DFT results

SrMn2BiO6 (I4mm) (-3.6% uniaxial strain along [100], other dimensions held) was studied in MACE-MPA-0 (machine-learned potential), where its E_strain equals 12.37 meV atom⁻¹ and its σ (uniaxial, tension positive) equals -9.388 GPa. Within EAM (force field), Fe2CoPd (P4/mmm) (+1.6% uniaxial strain along [100], other dimensions held) is found to have an E_strain of 2.131 meV atom⁻¹ and a σ (uniaxial, tension positive) of 3.386 GPa. Within PBE, zinc-blende BP (F-43m) (-4.5% biaxial strain in the (111) plane) is found to have an E_strain of 72.47 meV atom⁻¹ and an average in-plane stress (σ_xx + σ_yy)/2 (tensile > 0) of -23.97 GPa. Within CHGNet 0.3.0 (machine-learned potential), Mo3WSi8 (Immm) (+1.5% biaxial strain in the (010) plane) is found to have an E_strain of 3.209 meV atom⁻¹ and an average in-plane stress (σ_xx + σ_yy)/2 (tensile > 0) of 2.634 GPa.